Computed values

Zr₂ScFe₃Pt₆ intermetallic in C2/m; DFT (PBEsol); energy of mixing from ScFePt2 and ZrFePt2 in the P4/mmm structure -6.517 meV/atom; Poisson's ratio (Hill average) 0.282; longitudinal speed of sound in a polycrystal 4.984 km/s; transverse speed of sound in a polycrystal 2.745 km/s; elastic Debye temperature 369.1 K